Calculated properties

Compound & Case & Functional & Remark & Activation energy offset from zirconium self-diffusion by vacancy hopping (migration energy difference minus vacancy binding energy) [eV] \\
\hline
Na substituting for Zr in amorphous Zr$_{41}$Si$_{11}$N$_{48}$ & unweighted average over sites & DFT-r2SCAN & not checked against measurements; a learned potential made the glass; other atoms move most in some hops; some hops don't start from their lowest state; some hops differ from the host atom's; sites were chosen for an easy hop of the host's atom & -1.13 \\